First-principles data

We ran r²SCAN-D4//PBE0-D3(BJ) on the gas-phase reaction TeH(NEt2) → TeH + NEt2 (remark: not checked against measurements; spin-orbit coupling is treated only roughly) and found that its bond dissociation enthalpy at 298 K is 140.5 kJ/mol. When the gas-phase reaction Ti(NMe2)4(C2H4) → Ti(NMe2)4 + C2H4 is calculated with ωB97M-V//PBE0-D3(BJ) (remark: not checked against measurements; a ligand is only loosely held), the bond dissociation enthalpy at 298 K is 11.4 kJ/mol, the Gibbs energy of reaction at 298 K and 1 bar is -26 kJ/mol, the Gibbs energy of reaction at 500 K and 1 bar is -54 kJ/mol and the Gibbs energy of reaction at 700 K and 1 bar is -81 kJ/mol. We ran r²SCAN-D4//PBE0-D3(BJ) on the gas-phase reaction SbPh3 → SbPh2 + Ph (remark: not checked against measurements) and found that its bond dissociation enthalpy at 298 K is 259.9 kJ/mol. We ran ωB97M(2)//PBE0-D3(BJ) on the gas-phase reaction Ti(NMe2)3(StBu) → Ti(NMe2)3 + StBu (remark: not checked against measurements) and found that its bond dissociation enthalpy at 298 K is 347.7 kJ/mol. We ran PBE0-D3(BJ) on the gas-phase reaction Ti(C5Me5)(NH2)3 → Ti(C5Me5)(NH2)2 + NH2 (remark: not checked against measurements) and found that its bond dissociation enthalpy at 298 K is 311.1 kJ/mol and its reaction entropy at 298 K and 1 bar is 171 J/(mol K). We ran CCSD(T)//PBE0-D3(BJ) on the gas-phase reaction WOF4(CO) → WOF4 + CO and found that its bond dissociation enthalpy at 298 K is 31.6 kJ/mol. When the gas-phase reaction AlEt3 → AlEt2 + Et is calculated with CCSD(T)//PBE0-D3(BJ) (remark: not checked against measurements), the bond dissociation enthalpy at 298 K is 320.1 kJ/mol. When the gas-phase reaction FeF → Fe + F is calculated with r²SCAN-D4//PBE0-D3(BJ) (remark: a ground state's spin is unsure), the bond dissociation enthalpy at 298 K is 491.5 kJ/mol. When the gas-phase reaction GeMe3Br → GeMe3 + Br is calculated with PBE0-D3(BJ), the bond dissociation enthalpy at 298 K is 373.6 kJ/mol and the reaction entropy at 298 K and 1 bar is 137 J/(mol K). When the gas-phase reaction Ga(tBu)Cl2 → GaCl2 + tBu is calculated with ωB97M(2)//PBE0-D3(BJ) (remark: not checked against measurements), the bond dissociation enthalpy at 298 K is 281.4 kJ/mol. We ran ωB97M(2)//PBE0-D3(BJ) on the gas-phase reaction Hf(NH2)3(NMe2) → Hf(NH2)2(NMe2) + NH2 (remark: not checked against measurements; a structure keeps a stray imaginary mode) and found that its bond dissociation enthalpy at 298 K is 442.8 kJ/mol. When the gas-phase reaction S(OiPr)2 → S(OiPr) + OiPr is calculated with PBE0-D3(BJ) (remark: not checked against measurements), the bond dissociation enthalpy at 298 K is 257.3 kJ/mol and the reaction entropy at 298 K and 1 bar is 202 J/(mol K). We ran r²SCAN-D4//PBE0-D3(BJ) on the gas-phase reaction GaBr2 → GaBr + Br (remark: not checked against measurements) and found that its bond dissociation enthalpy at 298 K is 172.3 kJ/mol. We ran r²SCAN-D4//PBE0-D3(BJ) on the gas-phase reaction InMe(NMe2)2 → In(NMe2)2 + Me (remark: not checked against measurements) and found that its bond dissociation enthalpy at 298 K is 216.8 kJ/mol. When the gas-phase reaction W(NtBu)2(OEt)2 → W(NtBu)2(OEt) + OEt is calculated with r²SCAN-D4//PBE0-D3(BJ) (remark: not checked against measurements), the bond dissociation enthalpy at 298 K is 412.5 kJ/mol. We ran ωB97M(2)//PBE0-D3(BJ) on the gas-phase reaction GaMeF2 → GaMeF + F (remark: not checked against measurements) and found that its bond dissociation enthalpy at 298 K is 535.2 kJ/mol. When the gas-phase reaction PMe2(OH) → PMe2 + OH is calculated with ωB97M-V//PBE0-D3(BJ) (remark: not checked against measurements), the bond dissociation enthalpy at 298 K is 408.5 kJ/mol, the Gibbs energy of reaction at 298 K and 1 bar is 362 kJ/mol, the Gibbs energy of reaction at 500 K and 1 bar is 330 kJ/mol and the Gibbs energy of reaction at 700 K and 1 bar is 299 kJ/mol. We ran CCSD(T)//PBE0-D3(BJ) on the gas-phase reaction SnMe3(acac) → SnMe2(acac) + Me (acac: acetylacetonato) and found that its bond dissociation enthalpy at 298 K is 281.4 kJ/mol. We ran PBE0-D3(BJ) on the gas-phase reaction ZrCl4(thf) → ZrCl4 + THF (thf: tetrahydrofuran) (remark: not checked against measurements) and found that its bond dissociation enthalpy at 298 K is 82.5 kJ/mol and its reaction entropy at 298 K and 1 bar is 157 J/(mol K). When the gas-phase reaction ZrF3Cl → ZrF2Cl + F is calculated with ωB97M(2)//PBE0-D3(BJ) (remark: not checked against measurements), the bond dissociation enthalpy at 298 K is 641.2 kJ/mol. When the gas-phase reaction CF3 → CF2 + F is calculated with PBE0-D3(BJ), the bond dissociation enthalpy at 298 K is 376.9 kJ/mol and the reaction entropy at 298 K and 1 bar is 135 J/(mol K). We ran PBE0-D3(BJ) on the gas-phase reaction SeFCl → SeCl + F and found that its bond dissociation enthalpy at 298 K is 320.3 kJ/mol and its reaction entropy at 298 K and 1 bar is 115 J/(mol K). We ran ωB97M(2)//PBE0-D3(BJ) on the gas-phase reaction GaCl2(NHMe) → GaCl2 + NHMe (remark: not checked against measurements) and found that its bond dissociation enthalpy at 298 K is 342.0 kJ/mol. When the gas-phase reaction SnF2Cl2 → SnFCl2 + F is calculated with CCSD(T)//PBE0-D3(BJ), the bond dissociation enthalpy at 298 K is 453.5 kJ/mol.